First-principles data

At the DFT (r2SCAN) level, Ta₅Mo (C2/m, monoclinic) (in the V₅Mo lattice) shows a calculated Eg of 0.00 eV.
At the DFT-LDA level, Ta₄Nb₄MnFe (Cmmm, orthorhombic) shows a calculated Eg of 0.00 eV.
According to MACE-MPA-0 (machine-learned potential), Na₂Al₂S₃Te (C2, monoclinic) has a polycrystalline shear modulus in the Voigt-Reuss-Hill approximation of 11.73 GPa, a VRH Young's modulus of 31.25 GPa, a Poisson's ratio νH in the Hill approximation of 0.331, a speed of sound (longitudinal, polycrystalline) of 4.198 km/s, a polycrystalline shear wave velocity of 2.108 km/s and a Debye temperature derived from elastic moduli of 239.3 K.
According to DFT (r2SCAN), AuInS₂ (Pmn2₁, orthorhombic) (in the AgInS₂ lattice) has a mean nearest-neighbour (NN) spacing of 2.429 angstrom and a mean bond length between the Au site and its 4 nearest neighbours of 2.629 angstrom.
At the DFT-LDA level, Pt₅Ag (Cmmm, orthorhombic) (remark: doubtful: it includes the strain energy of another functional's geometry) shows a ΔHf of 0.03 eV atom⁻¹.
At the r2SCAN+rVV10+SOC level, Cu₃Hg₂In₃Te₈ (P-4, tetragonal) (remark: doubtful: it includes the strain energy of another functional's geometry) shows a ΔHf of -0.29 eV atom⁻¹.
According to HSE06+D3(BJ), Sn₃S₂Se₄ (P3m1, trigonal) (-0.5% [0001] uniaxial strain) has a min. optical phonon freq. at Γ (imag. as negative) of 25.50 cm^-1.
At the DFT (PBEsol) level, vacancy-ordered double perovskite Rb₂SnCl₆ (+1% [001] uniaxial strain) shows a ΔE vs. the undeformed cell of 0.120 meV atom⁻¹ and a σ_uniaxial (tensile > 0) of 0.135 GPa.
According to AM05, YAuIn (P-62m, hexagonal) (in the YPdIn lattice) (remark: doubtful) has a density of states within about 0.2 eV of the Fermi energy of 0.327 states/eV per atom.
According to DFT (PBEsol), HfPtGa (P-6m2, hexagonal) has a calculated Eg of 0.00 eV.
At the DFT (r2SCAN) level, CsCl-type MnPd (biaxially strained by -1.2% in the (001) plane) (remark: not the ground state; without LO-TO splitting) shows a highest-frequency Γ mode without LO–TO splitting of 206 cm^-1.
According to BEEF-vdW, MoRh₃Al₂ (P4/mmm, tetragonal) has a stiffness matrix element C33 of 314.6 GPa, a stiffness matrix element C44 of 142.8 GPa, a Poisson's ratio νH in the Hill approximation of 0.260, a speed of sound (longitudinal, polycrystalline) of 6.415 km/s, a polycrystalline shear wave velocity of 3.653 km/s and a Debye temperature derived from elastic moduli of 500.9 K.
According to DFT-LDA, Cu₂GaAlSe₂S₂ (P1, triclinic) has a harmonic mean of the directional hole effective masses of 0.341 m₀ and an energy relative to the composition-weighted average of Cu₂GaAlSe₄ and Cu₂GaAlS₄ in their I-4 forms of 3.629 meV atom⁻¹.
At the hybrid DFT (HSE06) level, Rb₃AuC₄N₄ (R3c, rhombohedral) (remark: doubtful: the cell isn't fully relaxed) shows a conduction-band effective mass of 1.38 m₀.
According to DFT (PBEsol), LuScV2O8 (I-4) has a calculated density of 5.798 g cm⁻³, a mean nearest-neighbour (NN) spacing of 1.811 angstrom, a cell parameter a of 4.896 angstrom, a c of 10.75 angstrom and a mean bond length between the Sc site and its 8 nearest neighbours of 2.234 angstrom.
At the MACE-MPA-0 (machine-learned potential) level, TiZrGe2As2 (P4mm) shows a mean atomic volume of 17.6 Å^3/atom.